First-principles data

Crystal & Space group & Case & Method & Mean atomic volume [Å^3/atom] \\
\hline
HfTi2Si2 & I4/mmm & -1.2% biaxial strain in the (110) plane & PET-OMat-S (machine-learned potential) & 16.3 \\
GeSiO$_{4}$ & P321 & -2.4% biaxial strain in the (0001) plane & rigid-ion Morse (force field) & 17.5 \\